First-principles data

According to r²SCAN ΔSCF on r²SCAN+rVV10 geometries, a C atom (bonded to H, 2 C and Ru; one of 8 alike) of intact adsorbed Ru(EtCp)2 on bare amorphous InGaZnO4 (coverage 0.86 per nm²) (remark: not checked against measurements; one small patch, and a learned potential made the glass; a bond of the surface opens) has a core-level C 1s binding-energy shift (relative to C bonded to H, 2 C and Ru in gaseous Ru(EtCp)2, a mean over 8 such atoms) of 1.37 eV, an initial-state part of the C 1s shift (relative to C bonded to H, 2 C and Ru in gaseous Ru(EtCp)2, a mean over 8 such atoms) of 2.26 eV and a final-state (screening) part of the C 1s shift (relative to C bonded to H, 2 C and Ru in gaseous Ru(EtCp)2, a mean over 8 such atoms) of -0.89 eV.

According to r²SCAN ΔSCF on r²SCAN+rVV10 geometries, a C atom (bonded to H and 2 C, and to C of the surface) of intact adsorbed aniline on adsorbate-free 4H-SiC(11-20) surface (coverage 0.93 per nm²) (remark: not checked against measurements) has a core-level C 1s binding-energy shift (relative to C bonded to H and 2 C in gaseous aniline, 1.39 and 1.39 Å from its heavy neighbours) of 0.64 eV, an initial-state part of the C 1s shift (relative to C bonded to H and 2 C in gaseous aniline, 1.39 and 1.39 Å from its heavy neighbours) of 2.50 eV and a final-state (screening) part of the C 1s shift (relative to C bonded to H and 2 C in gaseous aniline, 1.39 and 1.39 Å from its heavy neighbours) of -1.86 eV.

At the PBEsol ΔSCF on r²SCAN+rVV10 geometries level, a C atom (bonded to 3 H and N; C-N 1.47 Å; one of 3 alike) of intact adsorbed Zr(NEtMe)4 on hydroxylated monoclinic ZrO2(-111), with 4.5 bridging OH per nm² (coverage 0.75 per nm²) (remark: not checked against measurements; a bond of the surface opens) shows a ΔE$_B$(C 1s) referenced to the mean of 4 C atoms bonded to 3 H and N in gas-phase TEMAZ of -1.14 eV.

According to r²SCAN ΔSCF on r²SCAN+rVV10 geometries, a C atom (in C6H18N3Zr; bonded to 3 H and N; one of 6 alike) of the adsorbed product of the step O-H* + Zr(NMe2)4 → O-Zr(NMe2)3* + HNMe2 on (-111)-oriented monoclinic HfO$_2$ after surface hydroxylation (2.3 × 10¹⁴ terminal and 2.3 × 10¹⁴ bridging OH groups/cm²) (coverage 0.76 per nm²) (remark: not checked against measurements; the product may have lower forms) has a C 1s chemical shift relative to C bonded to 3 H and N in gaseous tetrakis(dimethylamido)zirconium, averaged over 8 such atoms of -0.19 eV, an initial-state part of the C 1s shift (relative to C bonded to 3 H and N in gaseous Zr(NMe2)4, a mean over 8 such atoms) of 0.62 eV and a screening contribution to the C 1s CLS vs. C bonded to 3 H and N in gas-phase tetrakis(dimethylamido)zirconium, mean of 8 such atoms of -0.81 eV.

According to r²SCAN ΔSCF on r²SCAN+rVV10 geometries, a C atom (in C13H17O4Zr; bonded to H, O and 2 C; one of 2 alike) of the adsorbed product of the step O-Zr(MeCp)2(OMe)* + O3 → O-Zr(MeCp)(OMe)(MeCpO3)* (earlier: Zr(MeCp)2Me(OMe) binds at O-H and loses Me as CH4) on OH-terminated α-cristobalite SiO$_2$(101) bearing 4.9 single Si–OH groups per square nanometer (coverage 0.61 per nm²) (remark: not checked against measurements; the product may have lower forms) has a core-level C 1s binding-energy shift (relative to C bonded to H, 2 C and Zr in gaseous Zr(MeCp)2Me(OMe), a mean over 4 such atoms) of 2.46 eV, an initial-state part of the C 1s shift (relative to C bonded to H, 2 C and Zr in gaseous Zr(MeCp)2Me(OMe), a mean over 4 such atoms) of 2.59 eV and a final-state (screening) part of the C 1s shift (relative to C bonded to H, 2 C and Zr in gaseous Zr(MeCp)2Me(OMe), a mean over 4 such atoms) of -0.13 eV.

At the HSE06 ΔSCF on r²SCAN+rVV10 geometries level, a C atom (in C2H6N; bonded to 3 H and N; C-N 1.47 Å) of the adsorbed product of the step Hf(NMe2)4 → Hf(NMe2)3* + NMe2* on bare, unpassivated (10-10) AlN (coverage 1.08 per nm²) (remark: not checked against measurements; the product may have lower forms) shows a C 1s CLS referenced to C bonded to 3 H and N in free Hf(NMe2)4, average of 8 like atoms of -1.00 eV.

According to PBEsol ΔSCF on r²SCAN+rVV10 geometries, a C atom (in C5H7O2; bonded to 3 H and C; one of 2 alike) of the adsorbed product of the step Cu(acac)2 → Cu(acac)* + acac* on clean Rh(111) (coverage 1.01 per nm²) (remark: not checked against measurements; the product may have lower forms) has a C 1s BE shift from C with 4 bonded H neighbors in CH$_4$ vapor (WF of the adsorbate-free surface added) of -1.50 eV.

According to r²SCAN ΔSCF on r²SCAN+rVV10 geometries, a C atom (bonded to H, 2 C and Mo, and to Ru of the surface; C-C 1.43 Å, C-Mo 2.38 Å, C-surface Ru 2.49 Å) of intact adsorbed Mo(C6H6)2 on clean Ru(0001) (coverage 0.99 per nm²) (remark: not checked against measurements; partly dissociated, with a bond stretched by over 18%; at best metastable, as a reacted form is lower) has a core-level C 1s binding-energy shift (relative to C bonded to H, 2 C and Mo in gaseous Mo(C6H6)2, after adding the adsorbate-free surface's work function) of -0.28 eV, an initial-state part of the C 1s shift (relative to C bonded to H, 2 C and Mo in gaseous Mo(C6H6)2, after adding the adsorbate-free surface's work function) of 2.23 eV and a final-state (screening) part of the C 1s shift (relative to C bonded to H, 2 C and Mo in gaseous Mo(C6H6)2, after adding the adsorbate-free surface's work function) of -2.51 eV.

According to r²SCAN ΔSCF on r²SCAN+rVV10 geometries, a C atom (bonded to O, and to 2 N of the surface) of intact adsorbed CO on bare (10-10)-oriented β-Si$_3$N$_4$ surface (coverage 0.76 per nm²) (remark: not checked against measurements; a bond of the surface opens; less sure, as electrons probably drifted into a level that the hole pulls down) has a C 1s XPS chemical shift referenced to the C atom bonded to O in the free CO molecule of -2.61 eV and an electronic relaxation part of the carbon 1s XPS shift, referenced to C attached to O in CO vapour of -4.55 eV.

According to r²SCAN ΔSCF on r²SCAN+rVV10 geometries, a C atom (bonded to H and 2 C; one of 3 alike) of intact adsorbed pyridine on bare hexagonal La$_2$O$_3$(0001) surface (coverage 0.83 per nm²) (remark: not checked against measurements; a little less sure, as it converged slowly) has a C 1s core-level shift relative to C bonded to H and 2 C in gas-phase pyridine, averaged over 3 such atoms of -0.49 eV and a final-state (screening) part of the C 1s shift (relative to C bonded to H and 2 C in gaseous pyridine, a mean over 3 such atoms) of -1.30 eV.

According to PBEsol ΔSCF on r²SCAN+rVV10 geometries, a C atom (in C5H5Mg; bonded to H, 2 C and Mg; one of 5 alike) of the adsorbed product of the step O-H* + MgCp2 → O-Mg(C5H5)* + CpH on OH-terminated β-Ga$_2$O$_3$(010) with 5.8 terminal and 5.8 bridging hydroxyls per nm² (coverage 0.73 per nm²) (remark: not checked against measurements; the product may have lower forms) has a chemical shift of the C 1s binding energy against C with H, 2 C and Mg neighbours in magnesocene vapour of -1.20 eV.

According to RPBE ΔSCF on r²SCAN+rVV10 geometries, a C atom (bonded to 2 H and 2 C; C-C 1.51 to 1.52 Å) of intact adsorbed BuNH2 on clean W(110) (coverage 0.88 per nm²) (remark: not checked against measurements) has a core-level C 1s binding-energy shift (relative to C bonded to 2 H and 2 C in gaseous BuNH2, 1.52 and 1.53 Å from its heavy neighbours, after adding the adsorbate-free surface's work function) of -0.76 eV.